First-principles data

| Formula | Symmetry | Case | Method | Hole effective mass m$_h$* harmonically averaged over directions [m_0] | measured |
|---|---|---|---|---|---|
| 24R-SiC | - | -1.5% biaxial strain in the (0001) plane | GFN1-xTB (tight binding) | 1.063 | unstrained SiC (4H, P63mc): hole mass 1 m_e (300 K) |
| Al2Ge4O11 | P-1 | - | r2SCAN+D3(BJ) | 3.292 | - |
| YTaO$_4$ | P$\bar{4}$m2 | - | DFT (PBEsol) | 1.334 | - |
| NaRb3H4 | Pmmm | -1% uniaxial strain along [010] | DFT (LDA) | 0.634 | - |